First-principles data

HSE06@PBE gives HfSiC2 [P3m1, trigonal] (+3% isotropic strain within the (0001) plane) a calculated energy band gap of 1.58 eV.
rev-vdW-DF2 predicts that ordered Sn0.25Ge0.75Se [Pm, monoclinic] (+0.75% isotropic strain within the (001) plane) has a directional harmonic mean hole mass ⟨1/mh*⟩⁻¹ of 0.407 m0, a strain-induced change in total energy of 0.659 meV per atom and a mean in-plane normal stress in the tension-positive convention of 0.650 GPa.
DFT-r2SCAN gives InAlNSb [R3m, rhombohedral] (remark: doubtful) an average Fermi velocity of 5.216 10⁵ m/s.
DFT-PBEsol predicts that Hf4NbN5 [Immm, orthorhombic] has a theoretical density of 13.05 g/cc, an average nearest-neighbor distance ⟨dNN⟩ of 2.219 Å, an a-axis length of 3.156 Å, a length of lattice vector b of 4.475 Å, a lattice constant c of 15.80 Å and a mean Hf-site bond distance (CN = 6) of 2.233 Å.